{"compound": "YNiAl2", "space_group": "Cmcm", "method": "DFT (r2SCAN)", "bulk modulus [GPa]": 97}
{"compound": "fresnoite-type K2V3O8", "method": "r2SCAN+U", "bulk modulus [GPa]": 42}
{"compound": "AlSbF6", "space_group": "R-3", "method": "DFT (r2SCAN)", "bulk modulus [GPa]": 22}
{"compound": "Ba2ZnBiN", "space_group": "P21/m", "method": "r2SCAN+rVV10", "bulk modulus [GPa]": 15}
{"compound": "Tl4InS3", "space_group": "I4/m", "method": "r2SCAN+rVV10", "bulk modulus [GPa]": 26}
{"compound": "Cs3Fe2W9O30", "space_group": "P1", "method": "r2SCAN+U", "bulk modulus [GPa]": 99}
{"compound": "Pb3La2Cl12", "space_group": "P-3", "system": "nonmagnetic calculation", "method": "r2SCAN+rVV10", "bulk modulus [GPa]": 43}
{"compound": "FeNiB2", "space_group": "Pmn21", "method": "DFT (r2SCAN)", "bulk modulus [GPa]": 255}
{"compound": "K3CuZn2As3", "space_group": "P-62m", "method": "r2SCAN+rVV10", "bulk modulus [GPa]": 39}
{"compound": "LaCuSiSe4", "space_group": "I-4", "method": "r2SCAN+rVV10", "bulk modulus [GPa]": 52}
{"compound": "ZrFeSi", "space_group": "Pnma", "system": "nonmagnetic calculation", "method": "DFT (r2SCAN)", "bulk modulus [GPa]": 180}
{"compound": "NiMnO2(OH)2", "space_group": "C2/m", "method": "r2SCAN+rVV10", "bulk modulus [GPa]": 127}